| compound | functional | remark | E_a from the adsorbed reactant [eV] |
|---|---|---|---|
| reaction Ru(C2H4)Cp(CO)2* → RuCp(CO)2* + C2H4* on Ru(0001) | optB88-vdW//rev-vdW-DF2 | the same calculation in rev-vdW-DF2 missed its lab check; the barrier may be far too high, as the path may not begin at the reactant's lowest pose | 1.26 |
| the reaction Mo(N(CH3)2)2* → Mo(N(CH3)2)* + N(CH3)2* on Mo/N-terminated β-Mo2N(001) | RPBE//rev-vdW-DF2 | the saddle has no imaginary mode on a rigid slab; an earlier saddle may be higher | 1.30 |
| the reaction CH3C(O)CHCHCHCH* → CH2C(O)CHCHCHCH* + H* on Ir(211) | rev-vdW-DF2 | this method missed its lab check | 0.45 |
| Al(CH2CHCH2)Cl* → AlCl* + CH2CHCH2* on Al/Ni-terminated NiAl(110) | optB88-vdW//rev-vdW-DF2 | the same calculation in rev-vdW-DF2 missed its lab check; the saddle has no imaginary mode on a rigid slab | 0.51 |